Simulation summary

Task: estimate the PBEsol result for rhombohedral EuSrAsI (No. 160).
Answer: unit-cell parameter a 4.459 angstrom, cell length c 22.69 angstrom, crystallographic density D_x 5.627 g/cm³, mean nearest-neighbour (NN) spacing 3.087 angstrom and smallest interatomic separation 2.966 angstrom

Q: What does PBE give for a neutral In-on-As antisite (In_As) in tetragonal In2BP2As (No. 119) (30-atom cell, from the pure elements) (remark: doubtful: it includes the strain energy of another functional's geometry)?
A: The defect formation energy is 1.71 eV.

Task: estimate the PBE result for the monoclinic Ge2BiSbTe5(010) surface (No. 8) (12.3 Å film).
Answer: CBM depth below vacuum 4.00 eV

Task: estimate the PBE result for a neutral N vacancy defect (Vac_N) (site 5 of 8) in monoclinic GeSi2N4 (No. 6) (28-atom cell) (remark: doubtful).
Answer: net spin magnetization integrated over the cell 0.450 μB and maximum local spin moment 0.061 μB

Q: What does LDA give for a neutral vanadium vacancy defect (Va_V) in CsCl-type VMn (32-atom cell)?
A: The average outward movement of the atoms coordinating the defect site is 0.008 angstrom and the displacement d_max of the most displaced host atom is 0.069 angstrom.

Q: What does HSE06@PBE give for the orthorhombic HZO(010) surface (No. 59) (3.6 Å film)?
A: The ionization energy is 7.41 eV.

Task: estimate the WC result for the scheelite-type strontium tungstate(001) surface (11.8 Å film) (remark: doubtful: it includes the strain energy of another functional's geometry).
Answer: surface energy 0.53 J/m^2

Task: estimate the PBEsol result for the hexagonal zinc tin nitride(11-20) surface (No. 187) (5.4 Å film).
Answer: mean nearest-neighbour (NN) spacing 2.050 angstrom, slab thickness between the outermost nuclei 3.719 angstrom and smallest interatomic separation 2.002 angstrom

Task: estimate the PBE+rVV10L result for the (110) surface of SrPdCdGa2 (P4/nmm) (8.8 Å film).
Answer: work function Φ 3.59 eV

Task: estimate the r2SCAN+D3(BJ) result for a Se substitutional on S (Se_S) (next to 3 Mo) in hexagonal ZrMoS4 (No. 187) (1 in 16).
Answer: unit-cell parameter a 3.371 angstrom, cell length c 12.33 angstrom, doped-site bond distance d_avg, averaged over the 3 nearest neighbours 2.567 angstrom and per-atom volume change ΔV/V_0 0.954 %

Q: What does PBEsol give for the (110) surface of CoCuAl (F-43m) (9.7 Å film)?
A: The N(E) within ~0.2 eV of E_F is 0.840 states/eV per atom, the DOS spin polarization near E_F is -44.13 % and the maximum local spin moment is 1.031 μB.

Task: estimate the PET-OMat-S+D3(BJ) (machine-learned potential) result for a neutral Sc vacancy in LaScAl2O6 (Imm2) (40-atom cell, from the pure elements).
Answer: defect formation energy 11.82 eV

Q: What does PBEsol give for a neutral Si vacancy (site 1 of 2) in MoSiC2 (P3m1) (32-atom cell, from the pure elements)?
A: The defect formation energy is 5.77 eV.

Task: estimate the PBE+D3(BJ) result for a 2D form of rhombohedral antimony triselenide (No. 166) (1 layer).
Answer: CBM depth below vacuum 4.79 eV
When Sb2Se3 (Pnma) is measured, the electron affinity is 4.15 eV.

Task: estimate the PBE result for monoclinic Sn2Pb3Si3 (No. 6).
Answer: calculated bandgap 0.00 eV

Q: What does r2SCAN0 give for a Li substitutional on Cd (Li_Cd) (site 2 of 3) in trigonal MgCd3Zn2S6 (No. 156) (1 in 9) (remark: doubtful)?
A: The net spin magnetization integrated over the cell is 0.000 μB and the maximum local spin moment is 0.007 μB.

Q: What does PBE give for orthorhombic InAlAsSb (No. 31)?
A: The unit-cell parameter a is 4.397 angstrom, the b is 8.742 angstrom, the cell length c is 6.196 angstrom, the crystallographic density D_x is 4.720 g/cm³, the mean nearest-neighbour (NN) spacing is 2.582 angstrom and the average distance between Sb and its 4 nearest neighbours is 2.737 angstrom.

Q: What does PBE give for the pyrite-type palladium diselenide(010) surface (6.3 Å film)?
A: The mean nearest-neighbour (NN) spacing is 2.490 angstrom, the slab thickness between the outermost nuclei is 4.835 angstrom and the smallest interatomic separation is 2.460 angstrom.

Q: What does PBEsol give for a neutral C-on-Hg antisite in Ti2HgC2 (P4mm) (40-atom cell, from the pure elements) (remark: doubtful: it includes the strain energy of another functional's geometry)?
A: The defect formation energy is 3.92 eV.

Q: What does r2SCAN give for a Ca substitutional on Na (Ca_Na) (site 2 of 2) in monoclinic Na2PS3 (No. 12) (1 in 12)?
A: The unit-cell parameter a is 6.729 angstrom, the b is 11.25 angstrom, the cell length c is 7.585 angstrom, the doped-site bond distance d_avg, averaged over the 6 nearest neighbours is 2.849 angstrom and the per-atom volume change ΔV/V_0 is 0.957 %.

Task: estimate the PBEsol result for triclinic CsK3Se5S (No. 1).
Answer: crystallographic density D_x 3.731 g/cm³, mean nearest-neighbour (NN) spacing 2.733 angstrom, unit-cell parameter a 6.436 angstrom, b 6.519 angstrom, cell length c 7.582 angstrom and average Se nearest-neighbor distance 2.378 angstrom

Task: estimate the SevenNet-l3i5 (machine-learned potential) result for the orthorhombic ZrTa(010) surface (No. 65) (14.3 Å film).
Answer: surface energy 1.08 J/m^2

Task: estimate the PBEsol result for the trigonal AuCuSn2(10-10) surface (No. 164) (3.7 Å film).
Answer: work function Φ 4.40 eV

Task: estimate the SevenNet-l3i5 (machine-learned potential) result for rhombohedral Mg2Pt3O8 (No. 166).
Answer: shear modulus (VRH average) 31.33 GPa, VRH-averaged elastic modulus E 86.31 GPa, elastic modulus C11 219.6 GPa, elastic modulus C12 99.28 GPa, elastic modulus C13 58.52 GPa and elastic modulus C33 194.5 GPa